1. amorphous In-Ga-Zn-O (In:Ga:Zn = 2:1:3), O atom (of a hydroxyl; neighbours Zn at 2.06 Å (which has 4 O), In at 2.17 Å (5 O), In at 2.50 Å (6 O); H at 0.985 Å; 0.98 Å from the defect) at two interstitial H from a split H2 (charge 0; as one H on metal and a hydroxyl; the metals nearest to either H are Zn at 1.7 Å, Zn at 1.8 Å, Zn at 2.2 Å, In at 2.6 Å and In at 2.8 Å): HSE06 on r2SCAN geometries (remark: such values missed their lab check; a learned potential made the glass) quadrupole coupling C_Q of ¹⁷O -4.70 MHz, field-gradient asymmetry η 0.40
2. amorphous In-Zn oxide (In:Zn = 2:1), O atom (bonded to 2 In and 2 Zn; 2.93 Å from the defect) at an O vacancy holding two H (charge +2; as one H on metal and a hydroxyl; the missing O was bonded to 4 In; nearest metals In at 2.1 Å, In at 2.3 Å, In at 2.3 Å, In at 2.7 Å and Zn at 3.7 Å): HSE06 on r2SCAN geometries (remark: such values missed their lab check; a learned potential made the glass) quadrupole coupling C_Q of ¹⁷O 4.33 MHz
3. amorphous In-Ga-Zn oxide (In:Ga:Zn = 1:1:4), O atom (bonded to 1 In and 3 Zn; 2.92 Å from the defect) at an O vacancy holding two H (charge 0; as two H on metals; the missing O was bonded to 2 In and 2 Zn; nearest metals In at 2.0 Å, Zn at 2.1 Å, Zn at 2.2 Å, In at 2.9 Å and Ga at 3.1 Å): r²SCAN (remark: such values missed their lab check; a learned potential made the glass) quadrupole coupling C_Q of ¹⁷O 2.37 MHz, field-gradient asymmetry η 0.29
4. underdense amorphous InGaZnO4 of density 4.75 g/cm³, O atom (bonded to 1 In and 3 Zn; 3.51 Å from the defect) at an O vacancy holding one H (charge -1; as H on metal; the missing O was bonded to 3 In; nearest metals In at 1.7 Å, In at 1.7 Å, In at 2.2 Å, Zn at 3.1 Å and Zn at 3.3 Å): HSE06 on r2SCAN geometries (remark: such values missed their lab check; a learned potential made the glass; it may ionize in a larger cell; metals trap two of the electrons, and in HSE06 such forms are almost never as stable as charge +1) quadrupole coupling C_Q of ¹⁷O -1.72 MHz
5. amorphous In-Ga-Zn-O (In:Ga:Zn = 10:1:1), O atom (bonded to 1 In and 2 Ga; 3.81 Å from the defect) at an O vacancy with one H 2.3 Å away (charge -1; as H on metal; the missing O was bonded to 3 In; the metals nearest to the vacant site are In at 1.5 Å, In at 1.9 Å, In at 2.3 Å, In at 3.1 Å and In at 3.5 Å): r²SCAN (remark: such values missed their lab check; a learned potential made the glass; it may ionize in a larger cell; metals trap two of the electrons, and in HSE06 such forms are almost never as stable as charge +1) quadrupole coupling C_Q of ¹⁷O 5.30 MHz, field-gradient asymmetry η 0.59
6. a-Ga-Zn-O (cation ratio Ga:Zn = 1:1), O atom (bonded to 2 Ga and 2 Zn; 2.88 Å from the defect) at an O vacancy (charge 0; the missing O was bonded to 2 Ga and 1 Zn; nearest metals Ga at 1.5 Å, Ga at 1.7 Å, Zn at 2.5 Å, Ga at 3.5 Å and Ga at 3.8 Å): r²SCAN (remark: such values missed their lab check; a learned potential made the glass) quadrupole coupling C_Q of ¹⁷O 2.60 MHz, field-gradient asymmetry η 0.49
7. amorphous In-Ga-Zn-O (In:Ga:Zn = 3:1:1), O atom (bonded to 1 In and 2 Ga; 3.44 Å from the defect) at interstitial H (charge +1; as a hydroxyl; nearest metals In at 2.6 Å, Ga at 2.7 Å, In at 2.7 Å, In at 2.8 Å and In at 2.8 Å): HSE06 on r2SCAN geometries (remark: such values missed their lab check; a learned potential made the glass) quadrupole coupling C_Q of ¹⁷O 5.58 MHz
8. amorphous In-Ga oxide (In:Ga = 1:5), O atom (bonded to 1 In and 2 Ga; 3.30 Å from the defect) at interstitial H (charge +1; as a hydroxyl; nearest metals Ga at 2.4 Å, In at 2.6 Å, Ga at 2.7 Å, Ga at 2.9 Å and Ga at 3.0 Å): r²SCAN (remark: such values missed their lab check; a learned potential made the glass) quadrupole coupling C_Q of ¹⁷O 6.39 MHz, field-gradient asymmetry η 0.68
9. amorphous In-Ga-Zn-O (In:Ga:Zn = 2:3:1), O atom (bonded to 2 In and 2 Zn; 3.14 Å from the defect) at an O vacancy with one H 2.5 Å away (charge -1; as H on metal; the missing O was bonded to 2 Ga and 1 Zn; the metals nearest to the vacant site are Ga at 1.4 Å, Zn at 1.6 Å, Ga at 2.9 Å, Ga at 3.4 Å and Zn at 3.4 Å): HSE06 on r2SCAN geometries (remark: such values missed their lab check; a learned potential made the glass; metals trap two of the electrons, and in HSE06 such forms are almost never as stable as charge +1) quadrupole coupling C_Q of ¹⁷O -2.33 MHz
10. amorphous In-Ga-Zn-O (In:Ga:Zn = 3:2:1), O atom (bonded to 3 In; to 4 In without the defect; 3.88 Å from the defect) at interstitial H (charge -1; as a hydroxyl; nearest metals In at 2.6 Å, Ga at 2.6 Å, In at 2.6 Å, In at 2.6 Å and Ga at 2.9 Å): r²SCAN (remark: such values missed their lab check; a learned potential made the glass; it may ionize in a larger cell; metals trap two of the electrons, and in HSE06 such forms are almost never as stable as charge +1) quadrupole coupling C_Q of ¹⁷O 3.79 MHz, field-gradient asymmetry η 0.31
11. a-Ga-Zn-O (cation ratio Ga:Zn = 2:1), O atom (bonded to 2 Ga and 1 Zn at 1.84 to 1.92 Å), quenched sample no. 8, free of defects: r2SCAN with semicore states (remark: such values missed their lab check; a learned potential made the glass) quadrupole coupling C_Q of ¹⁷O 5.62 MHz
12. a-In-Zn-O (cation ratio In:Zn = 1:1), O atom (bonded to 2 In and 1 Zn at 1.88 to 2.10 Å), quenched sample no. 6, free of defects: LAK on r2SCAN geometries (remark: such values missed their lab check; a learned potential made the glass) quadrupole coupling C_Q of ¹⁷O 3.82 MHz
13. amorphous In-Ga-Zn oxide (In:Ga:Zn = 5:1:3), O atom (bonded to 2 In and 2 Ga; to 1 In and 2 Ga without the defect; 3.65 Å from the defect) at an O vacancy holding two H (charge +2; as one H on metal and a hydroxyl; the missing O was bonded to 2 In and 2 Zn; nearest metals In at 1.9 Å, Zn at 2.1 Å, Zn at 2.2 Å, In at 2.6 Å and Zn at 3.7 Å): HSE06 on r2SCAN geometries (remark: such values missed their lab check; a learned potential made the glass) quadrupole coupling C_Q of ¹⁷O 4.62 MHz
14. amorphous In-Ga oxide (In:Ga = 2:1), O atom (bonded to 2 In and 1 Ga; 2.65 Å from the defect) at interstitial H (charge -1; as H on metal; nearest metals In at 2.0 Å, In at 2.0 Å, Ga at 3.0 Å, Ga at 3.2 Å and In at 3.5 Å): r²SCAN (remark: such values missed their lab check; a learned potential made the glass; usually not the lowest form at this charge; includes a lasting rearrangement of the glass) quadrupole coupling C_Q of ¹⁷O 5.42 MHz, field-gradient asymmetry η 0.08
15. a-Ga-Zn-O (cation ratio Ga:Zn = 5:1), O atom (bonded to 3 Ga; to 2 Ga and 1 Zn without the defect; 3.24 Å from the defect) at an O vacancy (charge +2; the missing O was bonded to 3 Ga; nearest metals Ga at 2.1 Å, Ga at 2.6 Å, Ga at 2.7 Å, Ga at 2.9 Å and Ga at 3.8 Å): HSE06 on r2SCAN geometries (remark: such values missed their lab check; a learned potential made the glass; includes a lasting rearrangement of the glass) quadrupole coupling C_Q of ¹⁷O 6.29 MHz
16. amorphous In-Ga-Zn oxide (In:Ga:Zn = 1:3:6), O atom (bonded to 1 In, 1 Ga and 1 Zn; 3.75 Å from the defect) at interstitial H (charge -1; as a hydroxyl; nearest metals Zn at 2.5 Å, Zn at 2.6 Å, In at 2.7 Å, In at 2.8 Å and In at 3.1 Å): LAK on r2SCAN geometries (remark: such values missed their lab check; a learned potential made the glass; metals trap two of the electrons, and in HSE06 such forms are almost never as stable as charge +1) quadrupole coupling C_Q of ¹⁷O 4.68 MHz